First-principles data

With r²SCAN+rVV10, we obtain for RbLuBeSe3 (Cmcm, no. 63) an electron mass (along a) of 0.26 m_e, an electron mass (along b) of 1.1 m_e and an electron mass (along c) of 1.1 m_e.
Calculations on CaMg14ZnO16 (Pmmm, no. 47) with r2SCAN meta-GGA yield an electron mass (along b) of 0.36 m_e, an electron mass (along a) of 0.38 m_e and an electron mass (along c) of 0.38 m_e.